Task: estimate the HSE06 result for a Bi atom occupying a Mo lattice site in W2MoTe6 in P-6m2 (substituted fraction x = 1/4) (remark: doubtful: the moment doesn't fit the electron count, so bands are partly filled on this k-mesh).
Answer: theoretical E_gap (HOMO-LUMO) 0.000 eV, total spin magnetic moment of the cell 2.5 Bohr magnetons and maximum spin magnetic moment on a single atom 0.412 Bohr magnetons

Task: estimate the vdW-DF result for a Ge atom occupying a Cu lattice site in 2H-YCuO2 in P6_3/mmc (substituted fraction x = 1/8).
Answer: theoretical E_gap (HOMO-LUMO) 0.125 eV

Task: estimate the HSE06 result for a neutral vacancy on the Al sublattice (site 2 of 2) in VAl4O7 in Cmcm (48 atoms/cell).
Answer: theoretical E_gap (HOMO-LUMO) 2.328 eV, total spin magnetic moment of the cell 9 Bohr magnetons and maximum spin magnetic moment on a single atom 2.411 Bohr magnetons

Q: What does GGA-PBEsol give for a neutral As vacancy (site 3 of 3) in In2Al5P4As3 in R3m (42-atom cell) (remark: doubtful: the moment doesn't fit the electron count, so bands are partly filled on this k-mesh)?
A: The theoretical E_gap (HOMO-LUMO) is 0.000 eV.